Calculated properties

crystal & space group & system & functional & remark & substitution energy E$_{sub}$ [eV] \\
\hline
IrSc$_2$Mg & Fm$\bar{3}$m, #225 & Hf atom occupying a Sc lattice site (HfSc), sublattice concentration 1/16 & hybrid DFT (HSE06) & doubtful: it includes the strain energy of another functional's geometry & 0.1 \\
cubic double perovskite NbAlSr$_2$O$_6$ & - & Na atom occupying a Nb lattice site (NaNb), sublattice concentration 1/4 & DFT (LDA) & doubtful: it includes the strain energy of another functional's geometry & 13.4 \\